First-principles data

crystal, system, functional, remark, oxygen K-shell absorption cross-section σ at the spectrum's only peak [Mb]
"gallium zinc oxide (amorphous, 1 Ga per 2 Zn)", "O atom (neighbours Ga at 1.84 Å (which has 4 O), Zn at 1.91 Å (4 O), Ga at 1.94 Å (5 O)), pristine structure from quench run 4, 1 eV line broadening, absolute energy scale set by the measured peak of ZnO", LAK with a full core hole on r2SCAN geometries, not checked against measurements; a learned potential made the glass, 1.00